Calculated properties

crystal, symmetry, system, method, remark, result, lab value
orthorhombic SrAg₂GeSe₄, "I222, no. 23", temperature: 300, "Boltzmann equation in PET-MAD, on a structure that the potential relaxed and DFT didn't", -, "coherence (tunnelling) conductivity normalised to total κL at 300 K (BTE, MLIP force constants) 24 %; fraction of the scattering of heat-carrying phonons arising from four-phonon (4ph) processes at 300 K in a Boltzmann transport calculation with a machine learning interatomic potential (MLIP) 17 %; phonon MFP at 50% of cumulative κL at 300 K from the Boltzmann transport equation with an MLIP 10.7 nm", -
tetragonal CaYNiH₅, "I4mm, no. 107", -, r2SCAN, -, resistivity ρ at 300 K 17.7 uOhm cm, -
tetragonal GaAsO₄ (gallium(III) arsenate), "I-4, no. 82", -, PBEsol, -, E_form -1.53 eV atom⁻¹, GaAsO4 (P3121): formation enthalpy -240.6 kcal/mol (298 K)
MgTaC2O5, C2/m, -, r2SCAN+rVV10, -, theoretical lowest direct bandgap 2.49 eV, -
rhombohedral InSb₂Se₄Br, "R3m, no. 160", -, r2SCAN+rVV10, -, total magnetic moment per atom 0.00 μB per atom, -
trigonal Cu₂TiS₄, "P-3m1, no. 164", -, r2SCAN, the magnetic order is undecided, max. atomic moment 0.50 μ_B; saturation magnetic polarisation Js 0.06 T; absolute value of the spin polarization at EF 68 %; magnetic energy difference ΔE = E_other − EFM (lowest-energy other order) 0.0 meV per magnetic atom, -
hexagonal Zr₃Ti₂Ir₃N, "P6₃/mcm, no. 193", -, "a learned potential, at 300 K with vibrations, on a structure that the potential relaxed and DFT didn't", -, volume at 300 K from a machine-learned potential including vibrational effects 15.82 Å³ per atom, -
tetragonal Li₂BaGe₂, "I4/mmm, no. 139", -, r2SCAN+rVV10, -, crystallographic density Dx 4.33 g/cm3; energy relative to the most stable decomposition products 50 meV atom⁻¹; energy of cohesion 3.23 eV atom⁻¹; electronic DOS g(EF) 0.52 per eV per atom, -
NH4InBr2, P-4m2, -, r2SCAN+rVV10, -, cell volume per atom 15.5 Å³ per atom, -
tetragonal Mg₂Ir, "I4/mmm, no. 139", -, r2SCAN, -, cell volume per atom 16.5 Å³ per atom, -
Sr2Ca3In2N3, Cmmm, "wavelength: 1064, thickness: 10", "r2SCAN+rVV10, from the optical spectrum", -, Drude plasma frequency 2.41 eV, -
monoclinic BeGeO₃, "C2/m, no. 12", -, r2SCAN, -, E_form -2.23 eV atom⁻¹, -
cubic HfTi₃CN₃, "Pm-3m, no. 221", -, r2SCAN, -, "integrated solar absorptance A_sol of an optically flat surface 36 %; plasmonic quality factor −ε1/ε2 at 633 nm 0.84; reflectance (633 nm) 55 %; difference in reflectivity between polarization directions at a wavelength of 633 nm 0 points; ωp,mid/ωp,max (principal values) 1", -
cubic Y₂CuAl, "Fm-3m, no. 225", -, r2SCAN, -, E_form -0.31 eV atom⁻¹, -
tetragonal CaZnSb₂, "P4/nmm, no. 129", -, PBEsol, -, crystallographic density Dx 5.91 g/cm3; electronic DOS g(EF) 0.17 per eV per atom, -
monoclinic BiBrF₂, "P2₁/m, no. 11", -, HSE06, -, theoretical band gap 3.17 eV, -
orthorhombic BaGeN₂, "Cmce, no. 64", -, "r2SCAN with independent particles and HSE06's gap, at 589 nm", -, birefringence Δn at 589 nm for a photon energy below the direct gap 0.021; index of refraction at λ = 589 nm (if hν is below the direct bandgap) 2.33, -
SrCa2Hg, Cmcm, -, r2SCAN, -, theoretical band gap 0.00 eV, -
orthorhombic CsLuF₄, "Cmcm, no. 63", -, r2SCAN, without LO-TO splitting, highest-frequency Γ mode without LO–TO splitting 483 cm^-1, -
triclinic SrGeB₂O₆, "P1, no. 1", -, r2SCAN, -, E_form -2.55 eV atom⁻¹, -
hexagonal Th₅Ge₃, "P6₃/mcm, no. 193", -, r2SCAN, -, "charge-current spin polarization Pj (majority spin positive) 0.0 %; minimum plasma energy ħω_p over all directions 2.44 eV; highest Drude plasma frequency along any direction 3.60 eV; electron mean free path–resistivity product λρ_0 25.8 10⁻¹⁶ Ω m²; resistivity × electron MFP, best axis 17.0 10⁻¹⁶ Ω m²; resistivity scaling figure of merit ρ0 × λ (worst axis) 34.9 10⁻¹⁶ Ω m²", -
rhombohedral SrSiF₆ (strontium silicofluoride), "R-3, no. 148", -, r2SCAN, -, cell volume per atom 13.7 Å³ per atom, -
rhombohedral Pd₃Tl₂Se₂, "R-3m, no. 166", -, "PBEsol, quasi-harmonic to first order", -, direction-averaged linear CTE at 300 K from PBEsol 20.2 ppm/K; GGA-PBEsol mean Grüneisen coefficient at 300 K 1.94, -
rhombohedral Li₂SrCu₂As₂, "R-3m, no. 166", -, r2SCAN, -, "phonon-limited resistivity at 300 K along the most conductive direction (r2SCAN) 48.37 uOhm cm; r2SCAN electrical resistivity anisotropy ratio (max/min) 1.73; Ziman resistivity ρe-ph at T = 77 K (r²SCAN) 8.68 uOhm cm; temperature coefficient of the phonon-limited resistivity at 300 K in r2SCAN 0.37 % per K; electron transport lifetime τtr at 300 K (Drude model, r2SCAN) 32.3 fs; r2SCAN plasma frequency 1.64 eV", -
rhombohedral Li₄H₃, "R3m, no. 160", -, r2SCAN, -, "spectral width of the transparent region above the lowest plasmon frequency 2.45 eV; spectral width of the hyperbolic region 1.52 eV; CIELAB chroma 30; L* 38; a* (+ red, − green) 30; CIE 1976 colour parameter b* 1", -
monoclinic CrMn₂P₁₂, "C2/c, no. 15", -, HSE06, -, theoretical lowest direct bandgap 1.13 eV, -
orthorhombic Na₂Tl₂SiTe₄, "Ibam, no. 72", -, r2SCAN+rVV10, -, crystallographic density Dx 5.09 g/cm3; energy of cohesion 2.94 eV atom⁻¹, -
rhombohedral LiLaTi₂O₆, "R3, no. 146", -, r2SCAN, -, total magnetic moment per atom 0.00 μB per atom, -
rhombohedral Zn₃AlSbTe₃, "R3m, no. 160", -, HSE06, -, theoretical lowest direct bandgap 1.94 eV, -
hexagonal YbCuAl, "P-62m, no. 189", -, PBEsol, -, thermal pressure coefficient at 300 K (PBEsol) 3.43 MPa/K, -
tetragonal TlCuI₂, "I-4m2, no. 119", -, r2SCAN+rVV10, -, total magnetic moment per atom 0.00 μB per atom, -
orthorhombic Rb₂LiVO₄, "Cmc2₁, no. 36", -, r2SCAN+rVV10, -, pressure derivative of the average refractive index (dn/dP) 11.18 10⁻³ per GPa; maximum acousto-optical figure of merit n⁶p²/(ρv³) for longitudinal sound waves 5.04 10⁻¹⁵ s³/kg; Brillouin figure (n⁷p²/ρv)_max 123 10⁻⁹ m² s/kg, -